elementary silicon diffusion step along the O–Si⁴⁺–O linkage in model A of the Si(001)–SiO2 boundary (around site 19, Si–O–Si = 144° and 155°) / PET-MAD (a learned potential) / form. energy w.r.t. the atom in c-Si 3.09 eV / reaction energy of the hop 0.964 eV